Calculated properties

Within rev-vdW-DF2, solid Cr(C7H5F3)(C7H5N) (C7H5F3 has SMILES FC(F)(F)c1ccccc1, C7H5N has SMILES N#Cc1ccccc1) (molecular solid, P21/c, 4 f.u. per primitive cell) is found to have an average Cr–C bond length of 2.134 Å, an intermolecular d_min(N···H) of 2.48 Å, an intermolecular d_min(C···H) of 2.65 Å, an intermolecular d_min(F···H) of 2.35 Å and an intermolecular d_min(Cr···N) of 4.38 Å.